crystal; case; theory; remark; Gibbs energy of the first intermediate relative to the separated reactants (adduct, 25 °C) [kJ/mol]
the aqueous cleavage of the Si-O bond of Si(OH)2-O in the ring Si(OH)2O(SiH2O)4 (a cluster model of SiO2) by H3PO4; 3 further explicit waters, etchant at 1 mol/L, associative path; r2SCAN-D4/SMD//B3LYP-D4; this method missed its lab check; 37.2